{"compound": "a-SiO2 (4.1 OH/nm²)", "system": "reaction [CHO2]* + MoO2Cl2 → Cl* + [CHO2]MoO2Cl at a full inhibitor layer of HCOOH (bound by HCOOH + OH* → CHO2* + H2O; 4.1 per nm²), less one molecule per cell,, 1.45 nm² periodic slab, gas held at 10 Pa", "method": "transition-state theory on rev-vdW-DF2//r2SCAN+rVV10", "remark": "not checked against measurements; one patch of a glass that a learned potential made; the slab has a lower form; with estimated vibrations", "common logarithm of the forward reaction rate coefficient (per second, from the adsorbed state) at 400 °C": 0.3}